Computed values

## Ti2GaN in P63/mmc, #194
DFT-r2SCAN results
energy below which phonons contribute half of the electrical resistivity at 77 K: 16 meV

## CaMn(SeO4)2 in I-4m2, #119
r2SCAN+U results
magnetic moment per atom: 0.0 Bohr magnetons per atom

## Ge3TeSe2 in P3m1
r2SCAN with spin–orbit coupling results
remark: The undoped crystal's own electrons and holes change the coefficient by 10 μV/K or more up to 10¹⁸ per cm³ at 600 K and up to 10¹⁹ at 900 K, and the second set's often at heavier doping and lower temperature too. Those values, of which some even have their sign reversed, hang on the gap, and on giving electrons and holes the same relaxation time. r2SCAN usually makes a gap too narrow. HSE06 gives these bands a gap of 0.55 eV
intrinsic carrier concentration at 300 K: 3.7e+15 cm⁻³
intrinsic carrier concentration at 600 K: 7.4e+17 cm⁻³
intrinsic carrier concentration at 900 K: 6e+18 cm⁻³

## LiC5H3O4N2·H2O in P1, #1
r2SCAN+rVV10 and r2SCAN results
maximum longitudinal piezoelectric stress coefficient: 0.51 C/m2
maximum longitudinal piezoelectric coefficient d33*: 10.5 pC/N
largest piezoelectric shear constant d: 18.0 pC/N
magnitude of the hydrostatic piezoelectric strain constant: 4.7 pC/N
maximum longitudinal g coefficient: 283 mV m/N
maximum k_t²: 6.9 %

## Mg2ScCr3S8 in R-3m
r2SCAN and HSE06 results
strongest IR peak position: 291 cm-1
band strength A of the most intense IR absorption: 1607 km/mol
total infrared intensity: 6005 km/mol
frequency of the highest polar LO mode: 419 cm-1

## Sr2MgP2 in Ibam, #72
r2SCAN+rVV10 results
remark: without LO-TO splitting
highest-frequency Γ mode without LO–TO splitting: 360 cm-1

## BaSrMgSbP in Cmc21, #36, T = 600 K
r2SCAN+rVV10 results
median mean free path (MFP) of heat-conducting phonons: 15 nm
κ-weighted median phonon speed: 2.0 km/s
median τ of heat-carrying phonons: 7.9 ps

## C4H8ClLiO2 in P212121, #19
r2SCAN+rVV10 and r2SCAN results
second-order elastic constant C11: 19.9 GPa
second-order elastic constant C12: 9.5 GPa
second-order elastic constant C13: 11.7 GPa
second-order elastic constant C22: 15.7 GPa
second-order elastic constant C23: 10.4 GPa
second-order elastic constant C33: 33.8 GPa